Cs2Li2SiS4 in P-1
functional: DFT (r2SCAN)
r2SCAN gap without the coupling: 3.74 eV

HoRhIn5 in P4/mmm
functional: DFT (r2SCAN)
shear modulus: 38.8 GPa
Young's modulus: 100 GPa
Poisson ratio: 0.29
density: 8.84 g/cm³
hydrostatic bulk modulus: 80.7 GPa
universal anisotropy index: 0.09

C15H14N2O6 in P-1
functional: r2SCAN+rVV10 shifted to the HSE06 gap
refractive index at 589 nm (at 49° from b): 1.59
refractive index at 589 nm (at 25° from a): 1.88
refractive index at 589 nm (at 30° from c): 1.94

VMo14Cr in P4/mmm
functional: DFT (r2SCAN)
resistivity times mean free path along worst axis: 8.90 ×10⁻¹⁶ Ω m²

RbLiHo2O4 in Cmcm
functional: r2SCAN shifted to the HSE06 gap
remark: 4f levels left out
onset of direct absorption at 1 per μm: 5.65 eV
calculated onset above band gap: 0.50 eV
onset of direct absorption at 10 per μm: 6.10 eV
direct absorption at 589 nm: 0.00 per μm
efficiency of an ideal solar cell 0.5 μm thick by direct absorption: 0.0 %

NaAs in P21/c
functional: r2SCAN+SOC
r2SCAN gap with the coupling: 0.90 eV

spinel Yb2MgS4
functional: DFT (r2SCAN)
energy above hull: 57 meV/atom
cohesive energy: 4.42 eV/atom
density: 4.96 g/cm³
formation energy with spin-orbit coupling: -1.943 eV/atom

HfCu2Ga3 in Cmmm
functional: DFT (r2SCAN)
colour CIELAB (L*): 79
colour CIELAB (a*): -1
colour CIELAB (b*): 2
colour CIELAB (C*): 2

VCrP in P-62m
functional: DFT (r2SCAN)
states at the Fermi level: 0.72 per eV per atom

CdSbP in C2
functional: hybrid DFT (HSE06)
calculated least direct gap: 1.36 eV
calculated band gap with spin-orbit coupling: 0.70 eV
calculated least direct gap with spin-orbit coupling: 1.27 eV

PdV4S8 in P63/mmc
functional: DFT (r2SCAN)
largest spin moment within a sphere: 0.73 μB

Sr2Rh4Sb3 in Cmce
functional: DFT (r2SCAN)
colour CIELAB (L*): 76
colour CIELAB (a*): -3
colour CIELAB (b*): 10
colour CIELAB (C*): 10

YCu2O4 in I41/a
functional: DFT (r2SCAN)
distance to the next valence band of its spin: 0.85 eV

C20H16MnN6O10 in P-1
functional: r2SCAN+rVV10
nearest neighbours (Mn–O): 2.12 Å

TaNbGaB in P-3m1
functional: DFT (r2SCAN)
nearest neighbours (Ta–B): 2.23 Å
nearest neighbours (Nb–B): 2.24 Å
nearest neighbours (Nb–Ga): 2.82 Å

Rh2Zn6Ga in C2/m
functional: DFT (r2SCAN)
volume: 13.7 Å³/atom